Computed values

[DFT-HSE06] oxygen-vacancy–fluorine complex near the interface of o-HfO2(100) grown on a-SiO2, 0.7 Å deep in the o-phase HfO2, relative to interface 1 (remark: one site in one model): spin-only total magnetic moment of the supercell, charge state 0 = 1 Bohr magnetons, d_min of the F atom (bond to Hf, q = 0) = 2.103 Å, IAO atomic charge of F for the defect in charge state 0 = -0.49 e, largest Hirshfeld-projected spin on any one atom, an Hf atom, charge state 0 = 0.28 Bohr magnetons
[DFT-r2SCAN] Rh2Si (Pnma), Co2Si-type structure, axes b < a < c, in tension along [010], other stresses relaxed (remark: past the first instability in r2SCAN): volume strain εV in tension at ε = 12.5% = 4.1 %, volume strain εV in tension at ε = 15% = 5.1 %, volume strain εV in tension at ε = 17.5% = 6.0 %, volume strain εV in tension at ε = 18.2% = 6.1 %, volume strain εV in tension at ε = 18.8% = 6.3 %, volume strain εV in tension at ε = 19.4% = 6.4 %
[DFT-r2SCAN] trigonal tantalum heminitride (Ta2N) (P-31m, No. 162), zinc on the tantalum site: Bader charge on Zn = 0.31 e, Zn magnetic moment = 0 Bohr magnetons, Ω_rel = -0.5 Å3, shortest Zn-N interatomic distance = 2.28 Å, shortest Zn-Ta interatomic distance = 2.81 Å
[PBE0-D4//rev-vdW-DF2] solid Cu(C8H23Si3)(C11H20N2) (C8H23Si3 has SMILES CC[Si-]([Si](C)(C)C)[Si](C)(C)C, C11H20N2 has SMILES CC(C)(C)n1[c-][n+](C(C)(C)C)cc1), molecular crystal, space group P-1, 2 formula units per primitive cell (remark: the same calculation in rev-vdW-DF2 missed its lab check on differences between like compounds): static sublimation energy without vibrational contributions = 132.3 kJ/mol, enthalpy of sublimation at 298 K = 128.2 kJ/mol, ΔE_disp (D4 part of the static sublimation energy) = 145.4 kJ/mol
[r²SCAN+rVV10] Sn_4/ZnO(10-10) (wurtzite, bare surface), lowest total energy among the structures sampled, no cluster-surface reaction (remark: this method missed its lab check; rests on an intact structure that is metastable against reacting with the surface): island binding energy per atom with respect to well-separated adatoms (> 0 if bound) = 0.84 eV, E_(N−1) + E1 − EN (adsorbed clusters and isolated adatom) = 0.94 eV
[DFT-r2SCAN] amorphous Ga-Zn oxide (Ga:Zn = 1:1), O atom (bonded to 2 Ga and 2 Zn; 2.43 Å from the defect) at an O vacancy (charge +2; the missing O was bonded to 4 Zn; nearest metals Zn at 2.3 Å, Zn at 2.5 Å, Zn at 2.7 Å, Zn at 2.7 Å and Ga at 3.3 Å) (remark: such values missed their lab check; a learned potential made the glass): ¹⁷O quadrupolar coupling constant C_Q = 2.90 MHz, η (EFG) = 0.40
[PBEsol on HSE06 geometries] 4H-carborundum, technetium on the silicon site, 4H polytype, charge +1, spin 1, on the quasi-cubic site of Si, about C3v symmetry, nucleus: Tc with 4 C at 1.97 to 1.99 Å, part of the defect and with the most spin (remark: transition-metal guests' couplings missed their lab check; the orbital term is left out, and may be large): ⁹⁹Tc Fermi contact coupling = -141 MHz, ⁹⁹Tc dipolar hyperfine constant b (A∥ = a + 2b) = 8.89 MHz
[RPBE//rev-vdW-DF2] N2H4 on Cp-precovered Rh(111) (1.3 Cp/nm²), A = 1.57 nm² (remark: the same calculation in rev-vdW-DF2 missed its lab check on clean surfaces): E_ads (negative if bound) = -0.32 eV